Calculated properties

With harmonic transition-state theory on optB88-vdW//rev-vdW-DF2, we obtain for the reaction Me-amd* → CH3NC(CH3)NCH2* + H* on Ni-terminated δ-Ni2Si(100) (axes b < a < c) (Me-amd: N,N'-dimethylacetamidinate) (remark: the same calculation in rev-vdW-DF2 missed its lab check on barriers) a log10 of the forward rate constant in s⁻¹ (200 °C) of 4.3, a log10 of the forward rate constant in s⁻¹ (300 °C) of 5.8, a log10 of the forward rate constant in s⁻¹ (400 °C) of 6.9 and a log10 of the backward rate constant in s⁻¹ (300 °C, per site at unit coverages) of 6.8. Calculations on the reaction SiF2CH3* → CH3* + SiF2* on Ir(111) with harmonic transition-state theory on r2SCAN+rVV10//rev-vdW-DF2 (remark: the same calculation in rev-vdW-DF2 missed its lab check on barriers) yield a log10 of the forward rate constant in s⁻¹ (200 °C) of 9.0, a log10 of the forward rate constant in s⁻¹ (300 °C) of 9.5, a log10 of the forward rate constant in s⁻¹ (400 °C) of 9.9 and a log10 of the backward rate constant in s⁻¹ (300 °C, per site at unit coverages) of 6.0. Calculations on the reaction Si3H8* + F* → SiH3SiH2SiH2* + HF* on Si-terminated C54-TiSi2(111) with harmonic transition-state theory on r2SCAN+rVV10//rev-vdW-DF2 (remark: the same calculation in rev-vdW-DF2 missed its lab check on barriers) yield a log10 of the forward rate constant in s⁻¹ (200 °C, per site at unit coverages) of -4.4, a log10 of the forward rate constant in s⁻¹ (300 °C, per site at unit coverages) of -1.4, a log10 of the forward rate constant in s⁻¹ (400 °C, per site at unit coverages) of 0.7 and a log10 of the backward rate constant in s⁻¹ (300 °C, per site at unit coverages) of 4.9. Calculations on the dissociation of adsorbed SiH2F2 into adsorbed SiH2F and F on Mo(321) with harmonic transition-state theory on RPBE//rev-vdW-DF2 (remark: it probably has a faster way to split; further bonds break past the saddle) yield a log10 of the forward rate constant in s⁻¹ (200 °C) of 9.4, a log10 of the forward rate constant in s⁻¹ (300 °C) of 9.9, a log10 of the forward rate constant in s⁻¹ (400 °C) of 10.3, a log10 of the backward rate constant in s⁻¹ (300 °C, per site at unit coverages) of 0.4 and a log10 of the reaction probability per collision from the gas (300 °C) of 0.0. Calculations on the dissociation of adsorbed CHNH into adsorbed HCN and H on Ru(0001) with harmonic transition-state theory on RPBE//rev-vdW-DF2 yield a log10 of the forward rate constant in s⁻¹ (200 °C) of 1.8, a log10 of the forward rate constant in s⁻¹ (300 °C) of 3.8, a log10 of the forward rate constant in s⁻¹ (400 °C) of 5.3 and a log10 of the backward rate constant in s⁻¹ (300 °C, per site at unit coverages) of 2.5. Calculations on the reaction SiF2N(CH3)2* → SiFN(CH3)2* + F* on Si-terminated tetragonal MoSi2(112) with harmonic transition-state theory on r2SCAN+rVV10//rev-vdW-DF2 (remark: the same calculation in rev-vdW-DF2 missed its lab check on barriers) yield a log10 of the forward rate constant in s⁻¹ (200 °C) of 4.2, a log10 of the forward rate constant in s⁻¹ (300 °C) of 5.7 and a log10 of the forward rate constant in s⁻¹ (400 °C) of 6.8. With harmonic transition-state theory on rev-vdW-DF2, we obtain for the reaction Rh(C2H4)2(Cp)* + O* → Rh(cyclo[CCHCHCHCH])(C2H4)2* + OH* on Rh(111) precovered with 5.1 O per nm² (1.57 nm² cell) (remark: this method missed its lab check on clean surfaces' barriers; may be too fast, as any rise to the separated fragments isn't counted) a log10 of the forward rate constant in s⁻¹ (200 °C, per site at unit coverages) of 3.0, a log10 of the forward rate constant in s⁻¹ (300 °C, per site at unit coverages) of 4.7 and a log10 of the forward rate constant in s⁻¹ (400 °C, per site at unit coverages) of 5.9. With harmonic transition-state theory on RPBE//rev-vdW-DF2, we obtain for the reaction Ni(CH2CHCH2)(Cp)* + H* → Ni(Cp)* + CH3CHCH2* on Ni(111) (remark: the path may rise further; a much lower path may exist; only an estimate, as no saddle converged) a log10 of the forward rate constant in s⁻¹ (200 °C, per site at unit coverages) of 1.2, a log10 of the forward rate constant in s⁻¹ (300 °C, per site at unit coverages) of 3.2, a log10 of the forward rate constant in s⁻¹ (400 °C, per site at unit coverages) of 4.6 and a log10 of the backward rate constant in s⁻¹ (300 °C, per site at unit coverages) of -8.4. Calculations on the formation of 2 boron adatoms from adsorbed B2 on silicon-terminated tetragonal WSi2(112) with harmonic transition-state theory on RPBE//rev-vdW-DF2 (remark: the surface itself rearranges; the barrier may be too low, as DFT didn't follow the whole path) yield a log10 of the forward rate constant in s⁻¹ (200 °C) of -4.6, a log10 of the forward rate constant in s⁻¹ (300 °C) of -1.5 and a log10 of the forward rate constant in s⁻¹ (400 °C) of 0.7. With harmonic transition-state theory on rev-vdW-DF2, we obtain for the reaction SiCl2I* → SiCl2* + I* on Si-terminated IrSi(011) (axes b < a < c) (remark: this method missed its lab check on barriers) a log10 of the forward rate constant in s⁻¹ (200 °C) of 10.8, a log10 of the forward rate constant in s⁻¹ (300 °C) of 11.2, a log10 of the forward rate constant in s⁻¹ (400 °C) of 11.4 and a log10 of the backward rate constant in s⁻¹ (300 °C, per site at unit coverages) of 5.5. Calculations on splitting of chemisorbed SiH2Cl into adsorbed SiHCl and a hydrogen adatom on Si-terminated CoSi2(111) with harmonic transition-state theory on rev-vdW-DF2 (remark: this method missed its lab check on barriers) yield a log10 of the forward rate constant in s⁻¹ (200 °C) of 10.9, a log10 of the forward rate constant in s⁻¹ (300 °C) of 11.2, a log10 of the forward rate constant in s⁻¹ (400 °C) of 11.5 and a log10 of the backward rate constant in s⁻¹ (300 °C, per site at unit coverages) of 8.3. With harmonic transition-state theory on optB88-vdW//rev-vdW-DF2, we obtain for splitting of chemisorbed SiBrCl into adsorbed SiBr and a chlorine adatom on Si-terminated TaSi2(10-12) (remark: the same calculation in rev-vdW-DF2 missed its lab check on barriers; the saddle is mainly another motion than the bond's breaking) a log10 of the forward rate constant in s⁻¹ (200 °C) of 8.9, a log10 of the forward rate constant in s⁻¹ (300 °C) of 9.5, a log10 of the forward rate constant in s⁻¹ (400 °C) of 9.9 and a log10 of the backward rate constant in s⁻¹ (300 °C, per site at unit coverages) of 4.2.